Formula & System & Functional & Remark & Ga 1s XPS binding energy shift (initial-state approximation) referenced to the mean of all Ga sites in the defect-free film [eV] & Initial-state ΔBE(Ga 1s) vs. the same atom without the defect [eV] \\
\hline
a-GaZnO (Ga:Zn = 1:1) & Ga atom (bonded to 5 O; 3.78 Å from the defect) at an O vacancy with one H 2.2 Å away (charge -1; as H on metal; the missing O was bonded to 1 Ga and 3 Zn; the metals nearest to the vacant site are Zn at 1.5 Å, Zn at 1.9 Å, Zn at 2.1 Å, Ga at 2.3 Å and Ga at 3.4 Å) & r²SCAN & not checked against measurements; a learned potential made the glass; the structure isn't a minimum in HSE06; metals trap two of the electrons; without the cell's charged background, about 0.2 eV higher per unit of positive charge; with the core hole its sign may differ & 0.26 & 0.17 \\
amorphous In-Ga-Zn oxide (In:Ga:Zn = 1:4:1) & Ga atom (bonded to 4 O; 3.31 Å from the defect) at an O vacancy (charge +2; the missing O was bonded to 3 Ga; nearest metals Ga at 1.6 Å, Ga at 2.3 Å, Ga at 3.0 Å, Ga at 3.2 Å and Ga at 3.3 Å) & r²SCAN & not checked against measurements; a learned potential made the glass; includes a lasting rearrangement of the glass; without the cell's charged background, about 0.2 eV higher per unit of positive charge; with the core hole its sign may differ & 0.25 & 0.01 \\